{"compound": "Ca6Pd3PtO12", "space_group": "P-1", "system": "(10-1) surface", "method": "DFT-r2SCAN", "ionization energy [eV]": 3.76}
{"compound": "zinc-blende magnesium sulphide", "system": "temperature: 300", "method": "DFT-r2SCAN", "lattice thermal conductivity along c at 300 K by the Boltzmann equation in r2SCAN [W/(m K)]": 43.22}
{"compound": "triclinic Hg9Sc2Ge4F24", "space_group": "P-1", "method": "r²SCAN+D4", "net moment [μB/atom]": 0.00}
{"compound": "monoclinic TiSe5", "space_group": "P21/m", "method": "r²SCAN+D4", "volume [Å³/atom]": 28.7}
{"compound": "KGdO2", "space_group": "R-3m", "system": "temperature: 300", "method": "Boltzmann equation in PET-OMat, on a structure that the potential relaxed and DFT didn't", "mean lattice thermal conductivity at 300 K by the Boltzmann equation in a learned potential [W/(m K)]": 5.92, "lattice thermal conductivity in its best direction at 300 K by the Boltzmann equation in a learned potential [W/(m K)]": 7.58, "lattice thermal conductivity in its worst direction at 300 K by the Boltzmann equation in a learned potential [W/(m K)]": 2.60, "ratio of the best direction's lattice thermal conductivity to the worst's at 300 K by the Boltzmann equation in a learned potential": 2.91, "mean lattice thermal conductivity with one isotope of each element at 300 K by the Boltzmann equation in a learned potential [W/(m K)]": 5.98, "mean width of the phonons, as a share of their frequency, at 300 K by the Boltzmann equation in a learned potential [%]": 2.89}
{"compound": "orthorhombic Lu3TaO7 (011)", "space_group": "C2221", "method": "DFT-r2SCAN", "surface energy [J/m2]": 1.01}
{"compound": "HgAsP", "space_group": "Pna21", "method": "DFT-r2SCAN", "volume [Å³/atom]": 25.1}
{"compound": "monoclinic Ge2O3F2", "space_group": "C2/c", "method": "DFT-r2SCAN", "energy of formation [eV/atom]": -2.01}
{"compound": "monoclinic Na2TiOS2", "space_group": "P21/c", "method": "r²SCAN+rVV10", "volume [Å³/atom]": 20.1}
{"compound": "monoclinic BaIn4Se7 (001)", "space_group": "Pc", "method": "DFT-r2SCAN", "remark": "may be polar", "surface energy [J/m2]": 0.40}
{"compound": "MgAlB4", "space_group": "Cmmm", "system": "(021) surface", "method": "DFT-r2SCAN", "surface energy [J/m2]": 1.88}
{"compound": "tetragonal Ti3MnFe8Ga4", "space_group": "P4mm", "method": "DFT-r2SCAN", "shear modulus [GPa]": 59, "Young's modulus [GPa]": 151}
{"compound": "orthorhombic NaCdSb", "space_group": "Pbca", "system": "start: HSE06", "method": "G0W0@HSE06 (with r²SCAN's spin-orbit coupling added)", "least direct gap by G0W0 from HSE06 with spin-orbit coupling [eV]": 0.28, "excess of the least direct gap over the band gap by G0W0 from HSE06 with spin-orbit coupling [eV]": 0.00}
{"compound": "triclinic BP7O10N6", "space_group": "P1", "method": "r²SCAN, static, by perturbation theory", "largest static d for like polarisations [pm/V]": 2.65, "powder-averaged static d [pm/V]": 1.66}
{"compound": "monoclinic Sc2Ti2N3", "space_group": "C2/m", "method": "r²SCAN, for the best-conducting or the mean polarisation", "remark": "above a zero of ε1 at 1.63 eV that is too damped to count", "energy of the lowest plasmon for the best-conducting or the mean polarisation [eV]": 13.57}
{"compound": "orthorhombic RbBiF4", "space_group": "Ama2", "method": "DFT-r2SCAN", "density [g/cm³]": 5.20, "energy above competing phases [meV/atom]": 39, "cohesive energy [eV/atom]": 3.83, "experiment": "RbBiF4 (Fm-3m): density 6.3 g/cm³"}
{"compound": "Ac2Te3S2", "space_group": "Cmcm", "system": "wavelength: 633, thickness: 10", "method": "DFT-r2SCAN", "least plasma energy over polarisations [eV]": 0.01, "ratio of the second-greatest to the greatest of the three principal plasma energies": 0.99, "reflectance at 633 nm [%]": 67, "plasmonic quality −ε1/ε2 at 633 nm": 2.24, "lightness L*": 83, "redness a*": -6}
{"compound": "orthorhombic ScSe2S", "space_group": "Cmcm", "method": "r²SCAN+rVV10", "net moment [μB/atom]": 0.00}
{"compound": "cubic Lu2CdO4 (111)", "space_group": "Fd-3m", "method": "DFT-r2SCAN", "surface energy [J/m2]": 1.47}
{"compound": "LaZr6Ni7In3Bi4", "space_group": "R3", "method": "DFT-r2SCAN", "volume [Å³/atom]": 20.4}
{"compound": "orthorhombic Hg2ZnTe2Se", "space_group": "Imm2", "method": "DFT-HSE06", "calculated least direct gap [eV]": 0.37}
{"compound": "ErWB4", "space_group": "P6/mmm", "system": "(10-13) surface", "method": "DFT-r2SCAN", "surface energy [J/m2]": 2.20}
{"compound": "hexagonal Hf3Al3C5", "space_group": "P63/mmc", "method": "G0W0@r²SCAN", "lifetime of electrons at 2 eV by G0W0 [fs]": 14.3, "inelastic mean free path of electrons at 2 eV by G0W0 [nm]": 7.9, "inelastic mean free path of electrons at 5 eV by G0W0 [nm]": 1.4}
{"compound": "Ti2MoGeC", "space_group": "Cmcm", "system": "spin-orbit: if heavy", "method": "DFT-r2SCAN", "resistivity at 300 K of a square wire 8 nm wide in r2SCAN, with any correction for spin-orbit coupling [μΩ cm]": 53.0}